Calculated properties

When hexagonal Ni₆ZnPb (P6̄m2) is calculated with PBEsol, the density of states within about 0.2 eV of the Fermi energy is 1.146 states/eV per atom, the electron spin polarization in an energy window around EF is -37.50 % and the maximum site-projected spin moment is 0.176 μB.
We ran EAM (force field) on orthorhombic Co₂Cu₄AgTi (Pmm2) and found that its bulk elastic modulus is 121 GPa.
When orthorhombic K₂Sc₂O₂TeS (Pmm2) is calculated with PBEsol, the mean atomic volume is 25.3 Å3/atom.
We ran r2SCAN on hematophanite (Pb₄Fe₃O₈Cl) (pressure: 6 GPa) and found that its magnetic moment is 0.92 μ_B/atom.